## Li₂GaAlO₄ [C2/m]
GGA-PBEsol results
minimum distance from Li to its nearest neighbors: 2.086 Å
d_max from Li to its first coordination shell: 2.171 Å

## LiCuO₂ [C2/m]
GGA-PBEsol results
minimum distance from Li to its nearest neighbors: 2.096 Å
d_max from Li to its first coordination shell: 2.124 Å

## LiC [Immm], +4.5% equibiaxial strain in (001), other strain components zero
GGA-PBEsol results
remark: doubtful
minimum distance from Li to its nearest neighbors: 2.283 Å
d_max from Li to its first coordination shell: 2.552 Å

## NaLiC2 [C2/c]
GGA-PBE results
minimum distance from Li to its nearest neighbors: 2.207 Å
d_max from Li to its first coordination shell: 2.402 Å

## NaLiI6O16 [P-4]
GGA-PBE results
remark: doubtful: the cell's symmetry or starting geometry may have kept it from a lower structure
minimum distance from Li to its nearest neighbors: 2.282 Å
d_max from Li to its first coordination shell: 2.282 Å